Relaxed structures from a DFT study of F on O's site next to Ti on Hf's site in HfZrO4 (Pc)

They can include metastable forms and reference structures, such as a clean host or a free molecule. Learned potentials proposed many of the starting structures, and made any amorphous part.

A periodic cell (FHf23O95TiZr24, charge +1), relaxed in HSE06:
144
Lattice="-5.2703 -10.0914 5.0721 -5.2277 5.0457 -10.1443 5.2845 -5.0457 -10.1443" pbc="T T T"
Zr -0.096 -1.164 -17.729
O -1.363 -4.858 -16.466
O -1.367 0.19 -16.469
O -0.673 -2.173 -15.941
Hf -2.418 -6.216 -15.21
Hf 0.222 -3.847 -15.226
Hf -2.416 -1.174 -15.206
O -1.147 0.183 -13.953
O -3.782 -5.225 -13.939
O -1.158 -4.832 -13.935
O -3.788 -0.172 -13.949
O -4.499 -7.909 -13.387
O -1.861 -7.217 -13.408
O -4.514 -2.864 -13.418
O 0.746 -2.861 -13.424
O -1.899 -2.179 -13.407
Zr -2.729 -8.886 -12.679
Zr -5.377 -6.22 -12.664
Zr -0.106 -6.181 -12.749
Zr 2.502 -3.858 -12.661
Zr -0.126 -1.191 -12.676
Zr -2.757 1.183 -12.665
Zr -2.758 -3.878 -12.632
O -3.987 -10.178 -11.386
O -1.352 -9.855 -11.376
O -4.06 -5.189 -11.403
O 1.199 -5.24 -11.407
O -1.474 -5.051 -11.352
O 3.857 -4.872 -11.393
O -4.009 -0.186 -11.4
O -1.378 0.171 -11.403
F -0.625 -7.289 -10.862
O -5.934 -7.231 -10.854
O -3.328 -2.855 -10.855
O 1.924 -2.867 -10.864
O -5.949 -2.196 -10.883
O -0.724 -2.248 -10.906
O -3.325 2.19 -10.863
O -3.226 -7.714 -10.812
Hf -2.415 -11.253 -10.129
Hf 0.267 -9.032 -10.093
Hf -5.057 -8.888 -10.105
Ti -2.538 -6.176 -10.057
Hf 2.829 -6.236 -10.131
Hf -5.074 -3.87 -10.144
Hf 0.181 -3.887 -10.123
Hf -2.431 -1.175 -10.142
Hf -5.058 1.173 -10.134
O -3.779 -10.249 -8.868
O -3.768 -5.271 -8.93
O 1.443 -5.234 -8.88
O -6.422 -4.881 -8.864
O -1.203 -4.872 -8.882
O 4.083 -4.872 -8.868
O -3.806 -0.185 -8.873
O -6.427 0.17 -8.867
O -1.176 0.18 -8.879
O -1.154 -9.931 -8.849
O -1.918 -7.208 -8.473
O 0.724 -7.915 -8.356
O -1.907 -12.279 -8.338
O -4.538 -7.921 -8.307
O -7.166 -7.232 -8.334
O 3.361 -7.221 -8.332
O -4.531 -2.898 -8.328
O 0.713 -2.872 -8.347
O -7.147 -2.191 -8.337
O -1.905 -2.175 -8.34
O -4.533 2.189 -8.337
Zr -0.141 -11.301 -7.565
Zr -2.749 -8.889 -7.598
Zr 2.503 -8.896 -7.585
Zr -5.41 -6.244 -7.581
Zr -0.15 -6.226 -7.621
Zr -8.022 -3.866 -7.595
Zr -2.753 -3.861 -7.611
Zr 2.49 -3.867 -7.598
Zr -5.383 -1.193 -7.594
Zr -0.135 -1.179 -7.6
Zr -2.767 1.186 -7.606
O -4.026 -5.224 -6.354
O -4.027 -10.281 -6.328
O 1.232 -10.271 -6.325
O -1.407 -9.921 -6.32
O -9.289 -5.227 -6.317
O 1.222 -5.233 -6.336
O -6.658 -4.861 -6.316
O -1.398 -4.869 -6.336
O -4.017 -0.168 -6.33
O -1.396 0.195 -6.33
O -0.737 -7.265 -5.854
O -0.715 -12.295 -5.783
O -3.343 -7.891 -5.812
O 1.918 -7.895 -5.802
O -5.974 -7.237 -5.787
O -3.335 -2.853 -5.798
O 1.921 -2.855 -5.799
O -8.595 -2.847 -5.789
O -5.957 -2.178 -5.782
O -0.711 -2.19 -5.8
O -3.342 2.229 -5.812
Hf -2.453 -11.274 -5.058
Hf -5.068 -8.922 -5.073
Hf 0.184 -8.915 -5.063
Hf -7.706 -6.22 -5.058
Hf -2.444 -6.218 -5.069
Hf -5.067 -3.867 -5.071
Hf 0.188 -3.869 -5.071
Hf -2.433 -1.175 -5.074
Hf 0.187 -13.967 -5.05
O -3.822 -10.268 -3.8
O -1.19 -9.914 -3.798
O -9.067 -5.216 -3.786
O -3.823 -5.213 -3.81
O -6.453 -4.854 -3.79
O -1.19 -4.87 -3.81
O -3.831 -0.18 -3.808
O -1.195 0.177 -3.8
O -1.921 -12.276 -3.257
O -4.545 -7.905 -3.273
O -7.173 -7.214 -3.256
O -1.914 -7.228 -3.281
O -4.553 -2.858 -3.254
O 0.704 -2.866 -3.265
O -1.925 -2.178 -3.267
Zr -2.779 -8.908 -2.527
Zr -5.408 -6.235 -2.537
Zr -0.145 -6.225 -2.537
Zr -2.774 -3.859 -2.53
Zr -0.156 -1.184 -2.525
O -4.047 -10.275 -1.254
O -1.432 -9.912 -1.251
O -4.008 -5.266 -1.257
O -1.404 -4.861 -1.259
O -3.346 -7.91 -0.716
O -5.97 -7.215 -0.717
O -3.374 -2.866 -0.717
O -0.734 -2.2 -0.725
Hf -2.463 -11.268 0.009
Hf -5.085 -8.913 0.008
Hf -2.429 -6.24 0.001
O -3.832 -10.27 1.275
O -3.821 -5.236 1.272
O -4.56 -7.917 1.815

A periodic cell (FHf23O95TiZr24, net moment 1 μB), relaxed in HSE06:
144
Lattice="-5.2703 -10.0914 5.0721 -5.2277 5.0457 -10.1443 5.2845 -5.0457 -10.1443" pbc="T T T"
Zr -0.11 -1.174 -17.75
O -1.37 -4.861 -16.471
O -1.371 0.188 -16.474
O -0.682 -2.18 -15.943
Hf -2.418 -6.221 -15.202
Hf 0.226 -3.844 -15.23
Hf -2.415 -1.171 -15.213
O -1.154 -4.845 -13.957
O -3.78 -5.219 -13.925
O -3.789 -0.177 -13.947
O -1.157 0.181 -13.949
O -4.516 -7.908 -13.408
O -1.871 -7.209 -13.374
O -4.515 -2.867 -13.397
O 0.736 -2.869 -13.41
O -1.895 -2.178 -13.409
Zr -0.09 -6.18 -12.751
Zr -2.738 -8.92 -12.674
Zr -5.382 -6.231 -12.669
Zr -2.75 -3.856 -12.653
Zr 2.512 -3.849 -12.667
Zr -0.12 -1.181 -12.675
Zr -2.751 1.182 -12.669
O -4.015 -10.256 -11.404
O -1.39 -9.926 -11.43
O -4.033 -5.22 -11.381
O 1.216 -5.235 -11.407
O -1.393 -4.958 -11.401
O 3.859 -4.872 -11.4
O -4.004 -0.191 -11.4
O -1.376 0.177 -11.402
O -3.284 -7.888 -10.861
O -5.941 -7.233 -10.862
O 1.932 -2.862 -10.86
O -5.952 -2.181 -10.867
O -0.709 -2.22 -10.887
O -3.322 2.188 -10.866
F -0.67 -7.294 -10.838
O -3.317 -2.867 -10.849
Hf -2.399 -11.234 -10.144
Hf -5.051 -8.914 -10.138
Hf -2.507 -6.189 -10.094
Hf 2.816 -6.244 -10.141
Hf -5.081 -3.852 -10.131
Hf 0.197 -3.876 -10.134
Hf -2.427 -1.171 -10.138
Hf -5.054 1.172 -10.137
Ti 0.327 -9.004 -10.023
O -3.803 -10.268 -8.877
O -1.172 -9.91 -8.869
O -3.816 -5.212 -8.862
O 1.443 -5.236 -8.877
O -6.436 -4.871 -8.871
O -1.183 -4.876 -8.881
O 4.075 -4.863 -8.873
O -3.802 -0.177 -8.873
O -6.437 0.18 -8.873
O -1.172 0.174 -8.878
O 0.723 -7.937 -8.355
O -1.905 -12.27 -8.333
O -4.519 -7.899 -8.349
O -7.161 -7.229 -8.336
O -1.904 -7.216 -8.348
O 3.347 -7.225 -8.336
O -4.538 -2.864 -8.327
O 0.718 -2.871 -8.343
O -7.158 -2.183 -8.331
O -1.904 -2.178 -8.338
O -4.537 2.179 -8.333
Zr -0.142 -11.262 -7.607
Zr -2.746 -8.917 -7.613
Zr 2.486 -8.91 -7.597
Zr -5.404 -6.235 -7.59
Zr -0.136 -6.249 -7.6
Zr -8.03 -3.861 -7.599
Zr 2.487 -3.868 -7.603
Zr -2.762 -3.847 -7.585
Zr -5.398 -1.177 -7.594
Zr -0.133 -1.179 -7.6
Zr -2.76 1.195 -7.599
O -4.02 -10.279 -6.329
O 1.231 -10.276 -6.307
O -1.393 -9.907 -6.323
O -9.288 -5.228 -6.327
O -4.026 -5.23 -6.323
O 1.229 -5.231 -6.331
O -6.655 -4.862 -6.329
O -1.396 -4.866 -6.332
O -4.021 -0.175 -6.328
O -1.394 0.182 -6.332
O -0.714 -12.286 -5.79
O -3.331 -7.899 -5.796
O 1.916 -7.895 -5.796
O -5.967 -7.241 -5.801
O -0.709 -7.239 -5.796
O -8.586 -2.857 -5.78
O -3.336 -2.851 -5.797
O 1.92 -2.856 -5.796
O -5.962 -2.18 -5.777
O -0.711 -2.195 -5.798
O -3.332 2.208 -5.798
Hf 0.182 -13.961 -5.063
Hf -2.438 -11.268 -5.064
Hf -5.059 -8.909 -5.061
Hf 0.188 -8.915 -5.055
Hf -7.698 -6.221 -5.063
Hf -2.446 -6.216 -5.059
Hf -5.072 -3.871 -5.067
Hf 0.184 -3.874 -5.065
Hf -2.432 -1.176 -5.068
O -3.817 -10.27 -3.8
O -1.188 -9.915 -3.799
O -9.078 -5.229 -3.802
O -3.825 -5.212 -3.788
O -6.45 -4.859 -3.812
O -1.19 -4.869 -3.805
O -3.825 -0.177 -3.806
O -1.196 0.178 -3.803
O -1.924 -12.269 -3.256
O -4.548 -7.905 -3.259
O -7.171 -7.222 -3.271
O -1.918 -7.224 -3.263
O 0.706 -2.87 -3.262
O -4.557 -2.847 -3.276
O -1.925 -2.176 -3.264
Zr -2.787 -8.902 -2.523
Zr -5.405 -6.199 -2.5
Zr -0.156 -6.219 -2.532
Zr -2.804 -3.848 -2.492
Zr -0.158 -1.186 -2.525
O -4.041 -10.277 -1.255
O -1.419 -9.906 -1.253
O -1.401 -4.855 -1.256
O -4.021 -5.236 -1.225
O -3.343 -7.908 -0.709
O -5.974 -7.243 -0.717
O -3.38 -2.84 -0.738
O -0.725 -2.195 -0.718
Hf -2.459 -11.267 0.005
Hf -5.083 -8.915 0.012
Hf -2.463 -6.212 0.006
O -3.835 -10.278 1.272
O -3.831 -5.263 1.311
O -4.569 -7.924 1.82

A periodic cell (FHf23O95TiZr24, charge -1, net moment 2 μB), relaxed in HSE06:
144
Lattice="-5.2703 -10.0914 5.0721 -5.2277 5.0457 -10.1443 5.2845 -5.0457 -10.1443" pbc="T T T"
Zr -0.1 -1.14 -17.709
O -1.367 -4.87 -16.476
O -1.4 0.14 -16.518
O -0.673 -2.204 -15.932
Hf -2.403 -6.23 -15.21
Hf 0.217 -3.869 -15.196
Hf -2.39 -1.146 -15.212
O -3.795 -5.221 -13.954
O -3.821 -0.192 -13.952
O -1.169 -4.877 -13.948
O -1.239 0.164 -13.912
O -4.527 -7.878 -13.447
O -1.881 -7.233 -13.422
O -4.528 -2.874 -13.406
O 0.717 -2.899 -13.377
O -1.89 -2.203 -13.415
Zr -5.35 -6.182 -12.749
Zr -0.131 -6.238 -12.669
Zr -2.746 -3.853 -12.667
Zr 2.491 -3.859 -12.674
Zr -0.13 -1.151 -12.696
Zr -2.735 1.164 -12.694
Zr -2.795 -8.898 -12.624
O -3.9 -10.384 -11.425
O -1.341 -9.879 -11.398
O -4.048 -5.223 -11.411
O 1.241 -5.229 -11.398
O -1.398 -4.872 -11.402
O 3.874 -4.864 -11.408
O -4.001 -0.185 -11.401
O -1.375 0.194 -11.383
O -3.317 -7.855 -10.927
F -5.95 -7.234 -10.873
O -0.671 -7.224 -10.851
O -3.323 -2.857 -10.858
O -5.957 -2.207 -10.876
O -0.699 -2.192 -10.859
O -3.315 2.194 -10.861
O 1.945 -2.863 -10.845
Hf -2.44 -11.245 -10.141
Ti -4.975 -9.015 -10.053
Hf 0.204 -8.92 -10.139
Hf -2.44 -6.249 -10.142
Hf 2.83 -6.221 -10.137
Hf -5.061 -3.873 -10.135
Hf 0.195 -3.867 -10.141
Hf -2.418 -1.173 -10.135
Hf -5.038 1.187 -10.129
O -1.183 -9.914 -8.877
O -3.812 -5.232 -8.882
O 1.447 -5.234 -8.875
O -6.444 -4.872 -8.887
O -1.178 -4.854 -8.87
O 4.072 -4.851 -8.89
O -3.801 -0.176 -8.869
O -6.426 0.175 -8.879
O -1.174 0.178 -8.864
O -3.798 -10.367 -8.798
O -7.164 -7.215 -8.352
O 3.356 -7.229 -8.353
O -1.89 -12.29 -8.322
O 0.721 -7.916 -8.327
O -1.898 -7.226 -8.34
O -4.539 -2.872 -8.338
O 0.721 -2.865 -8.335
O -7.159 -2.176 -8.338
O -1.913 -2.175 -8.324
O -4.535 2.185 -8.32
O -4.508 -7.917 -8.24
Zr -0.148 -11.268 -7.595
Zr -2.797 -8.914 -7.605
Zr 2.498 -8.896 -7.598
Zr -5.393 -6.257 -7.597
Zr -0.142 -6.223 -7.61
Zr -8.018 -3.851 -7.594
Zr -2.77 -3.872 -7.606
Zr 2.503 -3.877 -7.606
Zr -5.39 -1.179 -7.601
Zr -0.14 -1.185 -7.598
Zr -2.774 1.194 -7.583
O -4.029 -10.282 -6.291
O 1.234 -10.27 -6.33
O -1.396 -9.905 -6.329
O -9.281 -5.23 -6.34
O -4.023 -5.235 -6.329
O 1.219 -5.209 -6.335
O -6.657 -4.858 -6.329
O -1.402 -4.859 -6.331
O -4.029 -0.196 -6.325
O -1.402 0.179 -6.326
O -0.708 -12.267 -5.779
O 1.922 -7.89 -5.799
O -5.961 -7.225 -5.77
O -0.704 -7.219 -5.79
O -8.593 -2.85 -5.811
O -3.335 -2.862 -5.792
O 1.956 -2.846 -5.788
O -5.963 -2.198 -5.801
O -0.7 -2.19 -5.79
O -3.318 -7.916 -5.743
O -3.31 2.143 -5.743
Hf 0.184 -13.963 -5.079
Hf -2.449 -11.261 -5.062
Hf -5.067 -8.911 -5.053
Hf 0.194 -8.895 -5.09
Hf -7.704 -6.211 -5.057
Hf -2.445 -6.22 -5.066
Hf -5.076 -3.879 -5.065
Hf 0.186 -3.873 -5.07
Hf -2.447 -1.178 -5.068
O -3.812 -10.268 -3.774
O -1.186 -9.891 -3.814
O -9.097 -5.199 -3.818
O -3.823 -5.229 -3.802
O -6.449 -4.874 -3.806
O -1.196 -4.86 -3.805
O -3.822 -0.2 -3.797
O -1.194 0.17 -3.803
O -7.184 -7.219 -3.253
O -4.547 -2.878 -3.26
O 0.72 -2.86 -3.278
O -1.92 -2.185 -3.264
O -1.907 -12.251 -3.23
O -4.554 -7.917 -3.235
O -1.926 -7.214 -3.249
Zr -2.784 -8.899 -2.513
Zr -5.417 -6.213 -2.529
Zr -0.149 -6.225 -2.533
Zr -2.779 -3.867 -2.527
Zr -0.161 -1.19 -2.525
O -1.427 -9.97 -1.261
O -4.02 -5.241 -1.256
O -1.397 -4.862 -1.258
O -4.062 -10.265 -1.237
O -3.343 -7.912 -0.699
O -5.98 -7.225 -0.725
O -3.343 -2.86 -0.723
O -0.719 -2.192 -0.729
Hf -2.529 -11.232 0.041
Hf -5.111 -8.895 0.012
Hf -2.451 -6.214 0.005
O -3.847 -10.261 1.275
O -3.829 -5.222 1.27
O -4.564 -7.911 1.814

A periodic cell (FHf23O95TiZr24, charge +1), relaxed in DD-r2SCAN (20.5% exact exchange):
144
Lattice="-5.2573 -10.0683 5.0593 -5.2122 5.0342 -10.1186 5.2723 -5.0342 -10.1186" pbc="T T T"
Zr -0.093 -1.161 -17.686
O -1.349 -4.843 -16.424
O -1.352 0.194 -16.428
O -0.666 -2.165 -15.889
Hf -2.41 -6.2 -15.172
Hf 0.223 -3.842 -15.188
Hf -2.407 -1.169 -15.17
O -3.777 -5.22 -13.905
O -1.16 -4.816 -13.903
O -3.784 -0.18 -13.917
O -1.151 0.191 -13.921
O -1.863 -7.191 -13.365
O -4.508 -2.87 -13.372
O 0.738 -2.867 -13.38
O -1.899 -2.163 -13.365
O -4.495 -7.902 -13.345
Zr -0.104 -6.168 -12.715
Zr -2.72 -8.868 -12.649
Zr -5.359 -6.205 -12.633
Zr -2.746 -3.868 -12.602
Zr 2.499 -3.85 -12.631
Zr -0.122 -1.185 -12.646
Zr -2.746 1.178 -12.635
O -3.967 -10.162 -11.357
O -4.032 -5.189 -11.368
O 1.207 -5.233 -11.378
O 3.857 -4.857 -11.365
O -3.989 -0.19 -11.371
O -1.365 0.175 -11.375
O -1.338 -9.827 -11.349
O -1.456 -5.031 -11.325
O -0.718 -2.239 -10.868
O -3.216 -7.707 -10.776
F -0.629 -7.261 -10.816
O -5.914 -7.21 -10.814
O -3.314 -2.854 -10.814
O 1.923 -2.865 -10.823
O -5.928 -2.187 -10.841
O -3.311 2.18 -10.823
Hf -2.409 -11.226 -10.105
Hf 0.265 -9.01 -10.071
Hf -5.041 -8.871 -10.083
Hf 2.822 -6.218 -10.107
Hf -5.058 -3.865 -10.118
Hf 0.18 -3.882 -10.101
Hf -2.423 -1.171 -10.117
Hf -5.044 1.168 -10.11
Ti -2.531 -6.158 -10.038
O -3.765 -5.267 -8.907
O 1.431 -5.23 -8.861
O -1.208 -4.857 -8.865
O 4.065 -4.854 -8.85
O -3.803 -0.193 -8.854
O -1.18 0.186 -8.86
O -3.777 -10.234 -8.849
O -1.159 -9.902 -8.831
O -6.411 -4.863 -8.845
O -6.418 0.178 -8.848
O -1.918 -7.184 -8.441
O -1.909 -12.24 -8.307
O -4.532 -7.913 -8.278
O 0.715 -7.908 -8.326
O -7.154 -7.204 -8.302
O 3.345 -7.193 -8.301
O -4.527 -2.903 -8.296
O 0.703 -2.878 -8.316
O -7.137 -2.174 -8.305
O -1.907 -2.159 -8.309
O -4.529 2.172 -8.306
Zr -2.739 -8.871 -7.58
Zr 2.498 -8.878 -7.567
Zr -5.392 -6.228 -7.564
Zr -0.148 -6.212 -7.603
Zr -7.999 -3.86 -7.577
Zr -2.744 -3.853 -7.592
Zr 2.484 -3.86 -7.581
Zr -5.368 -1.188 -7.576
Zr -0.132 -1.176 -7.581
Zr -2.758 1.181 -7.589
Zr -0.139 -11.273 -7.549
O -4.008 -10.262 -6.312
O 1.237 -10.252 -6.308
O -1.394 -9.895 -6.304
O -9.255 -5.22 -6.303
O -4.006 -5.216 -6.336
O 1.228 -5.226 -6.321
O -1.385 -4.855 -6.321
O -6.631 -4.846 -6.301
O -3.998 -0.173 -6.315
O -1.382 0.198 -6.315
O -0.709 -12.263 -5.757
O -3.33 -7.878 -5.785
O 1.916 -7.881 -5.775
O -5.953 -7.216 -5.761
O -0.731 -7.244 -5.825
O -3.322 -2.851 -5.77
O 1.92 -2.853 -5.772
O -8.568 -2.845 -5.762
O -5.937 -2.169 -5.754
O -0.705 -2.182 -5.773
O -3.329 2.218 -5.785
Hf -5.055 -8.904 -5.061
Hf 0.184 -8.897 -5.05
Hf -2.437 -6.202 -5.057
Hf -5.055 -3.861 -5.059
Hf 0.188 -3.863 -5.059
Hf -2.427 -1.17 -5.062
Hf 0.186 -13.937 -5.04
Hf -2.446 -11.247 -5.046
Hf -7.686 -6.205 -5.047
O -3.819 -10.253 -3.794
O -1.194 -9.885 -3.792
O -9.052 -5.212 -3.781
O -3.82 -5.209 -3.803
O -1.195 -4.851 -3.804
O -6.444 -4.837 -3.786
O -3.827 -0.187 -3.802
O -1.199 0.185 -3.794
O -4.54 -7.899 -3.254
O -1.916 -7.2 -3.262
O -1.924 -12.236 -3.238
O -7.163 -7.187 -3.238
O -4.551 -2.865 -3.233
O 0.695 -2.871 -3.248
O -1.929 -2.162 -3.249
Zr -2.77 -8.89 -2.522
Zr -5.392 -6.218 -2.532
Zr -0.144 -6.21 -2.531
Zr -2.766 -3.852 -2.524
Zr -0.155 -1.181 -2.52
O -4.027 -10.255 -1.251
O -3.991 -5.256 -1.253
O -1.393 -4.847 -1.255
O -1.417 -9.885 -1.248
O -3.334 -7.896 -0.702
O -5.951 -7.194 -0.704
O -3.368 -2.86 -0.704
O -0.731 -2.192 -0.712
Hf -2.456 -11.24 0.008
Hf -5.072 -8.895 0.007
Hf -2.425 -6.224 0.002
O -3.83 -10.254 1.267
O -3.821 -5.232 1.266
O -4.557 -7.91 1.82

A periodic cell (FHf23O95TiZr24, net moment 1 μB), relaxed in DD-r2SCAN (20.5% exact exchange):
144
Lattice="-5.2573 -10.0683 5.0593 -5.2122 5.0342 -10.1186 5.2723 -5.0342 -10.1186" pbc="T T T"
Zr -0.104 -1.172 -17.706
O -1.354 -4.846 -16.43
O -1.354 0.191 -16.433
O -0.672 -2.171 -15.889
Hf -2.409 -6.205 -15.166
Hf 0.228 -3.839 -15.192
Hf -2.406 -1.168 -15.176
O -3.775 -5.216 -13.895
O -1.156 -4.829 -13.924
O -3.784 -0.186 -13.915
O -1.159 0.187 -13.917
O -4.509 -7.904 -13.362
O -4.508 -2.873 -13.353
O 0.728 -2.876 -13.365
O -1.895 -2.163 -13.366
O -1.872 -7.183 -13.33
Zr -0.087 -6.168 -12.718
Zr -2.725 -8.901 -12.643
Zr -5.364 -6.217 -12.638
Zr -2.738 -3.85 -12.623
Zr 2.51 -3.843 -12.636
Zr -0.116 -1.179 -12.645
Zr -2.74 1.176 -12.639
O -3.989 -10.239 -11.376
O -1.365 -9.889 -11.393
O -4.011 -5.213 -11.354
O 1.224 -5.23 -11.379
O -1.377 -4.942 -11.372
O 3.86 -4.859 -11.372
O -3.981 -0.195 -11.372
O -1.361 0.18 -11.373
O -3.269 -7.876 -10.821
F -0.667 -7.269 -10.8
O -5.918 -7.214 -10.821
O -3.302 -2.866 -10.809
O 1.933 -2.861 -10.82
O -5.93 -2.173 -10.827
O -0.701 -2.212 -10.847
O -3.307 2.178 -10.826
Hf -2.39 -11.207 -10.119
Hf -5.035 -8.898 -10.114
Hf -2.496 -6.174 -10.072
Hf 2.809 -6.231 -10.117
Hf 0.198 -3.871 -10.11
Hf -5.064 -3.847 -10.107
Hf -2.418 -1.167 -10.113
Hf -5.039 1.165 -10.112
Ti 0.312 -8.988 -10.011
O -3.799 -10.254 -8.858
O 1.434 -5.232 -8.859
O -6.425 -4.853 -8.851
O -1.185 -4.859 -8.862
O 4.059 -4.847 -8.854
O -3.798 -0.185 -8.854
O -6.426 0.186 -8.855
O -1.175 0.181 -8.859
O -1.177 -9.882 -8.847
O -3.811 -5.209 -8.845
O -1.907 -12.233 -8.303
O -4.513 -7.894 -8.318
O 0.712 -7.931 -8.325
O -7.149 -7.202 -8.305
O -1.904 -7.191 -8.319
O 3.332 -7.198 -8.305
O -4.532 -2.87 -8.296
O 0.71 -2.877 -8.312
O -7.145 -2.168 -8.299
O -1.904 -2.163 -8.307
O -4.532 2.161 -8.301
Zr -0.139 -11.237 -7.589
Zr -2.737 -8.899 -7.594
Zr 2.48 -8.893 -7.582
Zr -5.386 -6.22 -7.573
Zr -0.131 -6.237 -7.582
Zr -8.005 -3.855 -7.581
Zr 2.484 -3.862 -7.586
Zr -2.752 -3.842 -7.568
Zr -5.38 -1.174 -7.576
Zr -0.129 -1.176 -7.582
Zr -2.749 1.19 -7.58
O -4 -10.26 -6.314
O 1.238 -10.258 -6.293
O -1.38 -9.882 -6.305
O -9.253 -5.221 -6.311
O -4.005 -5.222 -6.309
O 1.237 -5.224 -6.316
O -1.382 -4.853 -6.316
O -6.627 -4.848 -6.313
O -4 -0.18 -6.313
O -1.379 0.184 -6.316
O -0.707 -12.256 -5.763
O -3.318 -7.886 -5.769
O 1.915 -7.882 -5.771
O -5.947 -7.221 -5.773
O -0.702 -7.22 -5.768
O -8.558 -2.856 -5.753
O 1.92 -2.855 -5.769
O -3.322 -2.85 -5.771
O -0.703 -2.187 -5.771
O -3.317 2.198 -5.77
O -5.94 -2.171 -5.749
Hf 0.182 -13.933 -5.051
Hf -2.431 -11.241 -5.052
Hf -7.677 -6.206 -5.051
Hf -5.058 -3.866 -5.056
Hf 0.185 -3.869 -5.054
Hf -2.425 -1.172 -5.057
Hf -5.045 -8.893 -5.05
Hf 0.189 -8.898 -5.044
Hf -2.438 -6.201 -5.048
O -3.814 -10.255 -3.794
O -1.192 -9.886 -3.792
O -9.06 -5.226 -3.796
O -3.82 -5.208 -3.785
O -1.194 -4.851 -3.798
O -6.439 -4.842 -3.804
O -3.82 -0.184 -3.802
O -1.199 0.185 -3.797
O -7.16 -7.194 -3.25
O -4.552 -2.854 -3.258
O -1.925 -12.231 -3.238
O -4.542 -7.899 -3.241
O -1.92 -7.197 -3.245
O 0.698 -2.876 -3.244
O -1.927 -2.161 -3.246
Zr -2.776 -8.885 -2.518
Zr -5.386 -6.185 -2.496
Zr -0.153 -6.205 -2.526
Zr -2.794 -3.844 -2.489
Zr -0.155 -1.183 -2.52
O -4.021 -10.258 -1.252
O -1.405 -9.881 -1.25
O -1.387 -4.841 -1.253
O -3.997 -5.233 -1.229
O -3.329 -7.897 -0.694
O -5.954 -7.222 -0.704
O -3.372 -2.841 -0.725
O -0.72 -2.188 -0.704
Hf -2.452 -11.241 0.005
Hf -5.069 -8.898 0.01
Hf -2.457 -6.197 0.004
O -3.832 -10.263 1.265
O -3.83 -5.257 1.297
O -4.565 -7.918 1.826
